Simulation summary

Task: estimate the DD-r2SCAN result for a carbon–vacancy defect pair (C_O–Va_O) in monoclinic hafnium oxide (4-fold Hf-coordinated O site (mean distance 2.20 Å) and 3-fold Hf-coordinated O site (mean distance 2.08 Å), total magnetic moment 1 μB for q = +3 and 0 μB for q = +2, metastable configuration for q = +3) (remark: it has rearranged away from the named sites; one charge is never the lowest (negative U); such values missed their lab check).
Answer: energy released on relaxing charge state +3 from the equilibrium geometry of charge state +2 to its own 1.05 eV, Huang–Rhys factor S for relaxation in charge state +3 from the geometry of charge state +2 35, ħΩ (charge +3, +3/+2 configuration coordinate) 24 meV, energy released on relaxing charge state +2 from the equilibrium geometry of charge state +3 to its own 1.06 eV, Huang–Rhys factor S for relaxation in charge state +2 from the geometry of charge state +3 35 and ħΩ (charge +2, +3/+2 configuration coordinate) 24 meV

Q: What does r2SCAN give for a vacancy of Si next to interstitial H in alpha-quartz SiO2 (P3221) (net spin 1 μB at charge 0 and 0 μB at charge -1, in a metastable form at charge -1) (remark: such values missed their lab check)?
A: The energy released on relaxing charge state 0 from the equilibrium geometry of charge state -1 to its own is 1.95 eV, the Huang–Rhys factor S for relaxation in charge state 0 from the geometry of charge state -1 is 50, the ħΩ (charge 0, 0/-1 configuration coordinate) is 35 meV, the energy released on relaxing charge state -1 from the equilibrium geometry of charge state 0 to its own is 2.15 eV, the Huang–Rhys factor S for relaxation in charge state -1 from the geometry of charge state 0 is 34 and the ħΩ (charge -1, 0/-1 configuration coordinate) is 58 meV.

Task: estimate the HSE06 result for Sb on Zn's site in wurtzite ZnO (P63mc) (net spin 0 μB at charge +3 and 1 μB at charge +2, in a metastable form at charge +2) (remark: one charge is never the lowest (negative U); from an extrapolated curve; such values missed their lab check).
Answer: energy released on relaxing charge state +2 from the equilibrium geometry of charge state +3 to its own 0.67 eV and Huang–Rhys factor S for relaxation in charge state +2 from the geometry of charge state +3 15

Q: What does HSE06 give for S on Ge's site next to Sn on Ge's site in diamond-cubic Ge (Fd-3m) (net spin 0 μB at charge +2 and 1 μB at charge +1) (remark: such values missed their lab check)?
A: The energy released on relaxing charge state +2 from the equilibrium geometry of charge state +1 to its own is 0.04 eV, the Huang–Rhys factor S for relaxation in charge state +2 from the geometry of charge state +1 is 2.4, the ħΩ (charge +2, +2/+1 configuration coordinate) is 15 meV, the energy released on relaxing charge state +1 from the equilibrium geometry of charge state +2 to its own is 0.03 eV, the Huang–Rhys factor S for relaxation in charge state +1 from the geometry of charge state +2 is 2.2 and the ħΩ (charge +1, +2/+1 configuration coordinate) is 14 meV.

Q: What does HISS give for vanadium at the boron position in c-boron nitride (total spin moment of 0 μB in the +2 charge state and 1 μB in the +1 charge state) (remark: such values missed their lab check)?
A: The energy released on relaxing charge state +2 from the equilibrium geometry of charge state +1 to its own is 0.57 eV, the Huang–Rhys factor S for relaxation in charge state +2 from the geometry of charge state +1 is 4.9, the ħΩ (charge +2, +2/+1 configuration coordinate) is 106 meV, the energy released on relaxing charge state +1 from the equilibrium geometry of charge state +2 to its own is 0.62 eV, the Huang–Rhys factor S for relaxation in charge state +1 from the geometry of charge state +2 is 5.1 and the ħΩ (charge +1, +2/+1 configuration coordinate) is 111 meV.

Q: What does HISS give for a chlorine–vacancy defect pair (Cl_C–Va_Si) in 4H-silicon carbide (P63mc, hexagonal) (C_h–Si_k site pair, total magnetization 1 μ_B (q = 0) and 0 μ_B (q = -1)) (remark: such values missed their lab check)?
A: The energy released on relaxing charge state 0 from the equilibrium geometry of charge state -1 to its own is 0.46 eV, the Huang–Rhys factor S for relaxation in charge state 0 from the geometry of charge state -1 is 6.3, the ħΩ (charge 0, 0/-1 configuration coordinate) is 66 meV, the energy released on relaxing charge state -1 from the equilibrium geometry of charge state 0 to its own is 0.47 eV, the Huang–Rhys factor S for relaxation in charge state -1 from the geometry of charge state 0 is 6.3 and the ħΩ (charge -1, 0/-1 configuration coordinate) is 69 meV.

Q: What does HISS give for a vacancy of Zr in ZrSiO4 (I41/amd) (net spin 1 μB at charge -1 and 0 μB at charge -2) (remark: one charge is never the lowest (negative U); such values missed their lab check)?
A: The energy released on relaxing charge state -1 from the equilibrium geometry of charge state -2 to its own is 1.62 eV, the Huang–Rhys factor S for relaxation in charge state -1 from the geometry of charge state -2 is 32, the ħΩ (charge -1, -1/-2 configuration coordinate) is 45 meV, the energy released on relaxing charge state -2 from the equilibrium geometry of charge state -1 to its own is 1.69 eV, the Huang–Rhys factor S for relaxation in charge state -2 from the geometry of charge state -1 is 29 and the ħΩ (charge -2, -1/-2 configuration coordinate) is 54 meV.

Q: What does HISS give for manganese at the zirconium position in monoclinic zirconia (P21/c, monoclinic) (total spin moment of 4 μB in the -1 charge state and 5 μB in the -2 charge state) (remark: such values missed their lab check)?
A: The energy released on relaxing charge state -1 from the equilibrium geometry of charge state -2 to its own is 1.59 eV, the Huang–Rhys factor S for relaxation in charge state -1 from the geometry of charge state -2 is 33, the ħΩ (charge -1, -1/-2 configuration coordinate) is 44 meV, the energy released on relaxing charge state -2 from the equilibrium geometry of charge state -1 to its own is 1.79 eV, the Huang–Rhys factor S for relaxation in charge state -2 from the geometry of charge state -1 is 45 and the ħΩ (charge -2, -1/-2 configuration coordinate) is 36 meV.

Q: What does HSE06 give for a magnesium–titanium defect pair (Mg_Si–Ti_Si) in beta-silicon nitride (total spin moment of 1 μB in the +1 charge state and 0 μB in the 0 charge state) (remark: from an extrapolated curve; such values missed their lab check)?
A: The energy released on relaxing charge state +1 from the equilibrium geometry of charge state 0 to its own is 0.62 eV and the Huang–Rhys factor S for relaxation in charge state +1 from the geometry of charge state 0 is 9.2.

Q: What does HISS give for a magnesium–vacancy defect pair (Mg_Ga–Va_Ga) in β-gallium oxide (4-fold O-coordinated Ga site (mean distance 1.84 Å) and 6-fold O-coordinated Ga site (mean distance 2.00 Å), total magnetic moment 2 μB for q = -2 and 1 μB for q = -3, metastable configuration for q = -2) (remark: the pair isn't bound at some charges; an unsure charge correction; its two charges lie on unlike sites; such values missed their lab check)?
A: The energy released on relaxing charge state -2 from the equilibrium geometry of charge state -3 to its own is 1.39 eV, the Huang–Rhys factor S for relaxation in charge state -2 from the geometry of charge state -3 is 36, the ħΩ (charge -2, -2/-3 configuration coordinate) is 34 meV, the energy released on relaxing charge state -3 from the equilibrium geometry of charge state -2 to its own is 1.65 eV, the Huang–Rhys factor S for relaxation in charge state -3 from the geometry of charge state -2 is 42 and the ħΩ (charge -3, -2/-3 configuration coordinate) is 35 meV.

Q: What does r2SCAN+rVV10 with HSE06 band edges give for iron at an interstitial site in gallium antimonide-I (remark: an unsure finite-size correction; a lower state may be missing; unreliable, as a larger cell changes the relaxation energy greatly)?
A: The reorganization energy for hole capture by the q = 0 defect is 0.14 eV and the average phonon energy ⟨ħω⟩ for hole trapping at a defect of charge 0 is 18 meV.

Task: estimate the HSE06 result for Sb on Y's site in cubic Y2O3 (Ia-3) (on the Y site with 6 O neighbours at a mean 2.28 Å, net spin 0 μB at charge 0 and 1 μB at charge -1, in a metastable form at charge 0) (remark: one charge is never the lowest (negative U); such values missed their lab check).
Answer: energy released on relaxing charge state 0 from the equilibrium geometry of charge state -1 to its own 1.87 eV

Q: What does HISS give for arsenic at the oxygen position in α-alumina (R-3c, rhombohedral) (total spin moment of 1 μB in the +4 charge state and 0 μB in the +3 charge state) (remark: it has rearranged away from the named sites; an unsure charge correction; such values missed their lab check)?
A: The energy released on relaxing charge state +4 from the equilibrium geometry of charge state +3 to its own is 1.72 eV, the Huang–Rhys factor S for relaxation in charge state +4 from the geometry of charge state +3 is 35, the ħΩ (charge +4, +4/+3 configuration coordinate) is 42 meV, the energy released on relaxing charge state +3 from the equilibrium geometry of charge state +4 to its own is 1.74 eV, the Huang–Rhys factor S for relaxation in charge state +3 from the geometry of charge state +4 is 29 and the ħΩ (charge +3, +4/+3 configuration coordinate) is 52 meV.

Task: estimate the DD-r2SCAN result for Pd on Ga's site in CuAu-I ordered InGaAs2 (P-4m2) (net spin 0 μB at charge +1 and 1 μB at charge 0) (remark: such values missed their lab check).
Answer: energy released on relaxing charge state +1 from the equilibrium geometry of charge state 0 to its own 0.05 eV, Huang–Rhys factor S for relaxation in charge state +1 from the geometry of charge state 0 2.7, ħΩ (charge +1, +1/0 configuration coordinate) 13 meV, energy released on relaxing charge state 0 from the equilibrium geometry of charge state +1 to its own 0.05 eV, Huang–Rhys factor S for relaxation in charge state 0 from the geometry of charge state +1 2.9 and ħΩ (charge 0, +1/0 configuration coordinate) 14 meV

Q: What does HISS give for a scandium–vacancy defect pair (Sc_Hf–Va_O) in HZO (Pc, monoclinic) (O site, CN = 2 Hf + 1 Zr, ⟨d⟩ = 2.11 Å, M = 1 μB (q = 0) and 0 μB (q = -1), metastable geometry for q = -1) (remark: such values missed their lab check)?
A: The energy released on relaxing charge state 0 from the equilibrium geometry of charge state -1 to its own is 1.00 eV, the Huang–Rhys factor S for relaxation in charge state 0 from the geometry of charge state -1 is 25, the ħΩ (charge 0, 0/-1 configuration coordinate) is 32 meV, the energy released on relaxing charge state -1 from the equilibrium geometry of charge state 0 to its own is 0.91 eV, the Huang–Rhys factor S for relaxation in charge state -1 from the geometry of charge state 0 is 24 and the ħΩ (charge -1, 0/-1 configuration coordinate) is 31 meV.

Q: What does HISS give for nickel at the magnesium position in periclase (magnesium oxide) (total spin moment of 1 μB in the +1 charge state and 2 μB in the 0 charge state) (remark: such values missed their lab check)?
A: The energy released on relaxing charge state +1 from the equilibrium geometry of charge state 0 to its own is 1.44 eV, the Huang–Rhys factor S for relaxation in charge state +1 from the geometry of charge state 0 is 21, the ħΩ (charge +1, +1/0 configuration coordinate) is 63 meV, the energy released on relaxing charge state 0 from the equilibrium geometry of charge state +1 to its own is 1.74 eV, the Huang–Rhys factor S for relaxation in charge state 0 from the geometry of charge state +1 is 25 and the ħΩ (charge 0, +1/0 configuration coordinate) is 63 meV.